CaAl$_2$Se$_4$ (Cccm), neutral point defect $\mathrm{Al_{Se}}$ (site 2 of 2), vs. pure elements, 28 atoms/cell
functional: HSE06
remark: doubtful: it includes the strain energy of another functional's geometry
formation energy: 4.9 eV

WMo3Se6Te2 (Imm2), neutral Se vacancy (site 2 of 3), 24-atom cell, from the pure elements
functional: rev-vdW-DF2
remark: doubtful: it includes the strain energy of another functional's geometry
formation energy: 3.2 eV